{"formula": "Y3Au2Si3", "sg": "Cmcm", "xc": "DFT (r2SCAN)", "average volume per atom [A^3/atom]": 20}
{"formula": "VMoZn4", "sg": "F-43m, no. 216", "xc": "DFT (r2SCAN)", "distance between nearest zinc atoms [angstrom]": 2.45, "minimum molybdenum–zinc bond distance d_min [angstrom]": 2.87, "minimum vanadium–zinc bond distance d_min [angstrom]": 2.87}
{"formula": "WRu3", "sg": "Pmm2, no. 25", "xc": "DFT (r2SCAN)", "density of states at the Fermi level [per eV per atom]": 0.84}
{"formula": "LaYAl4", "sg": "F-43m", "xc": "DFT (r2SCAN)", "number of electrons in occupied 3p states per Al atom": 2.2, "mean energy of the filled aluminum 3p states measured from the Fermi level [eV]": -2.99}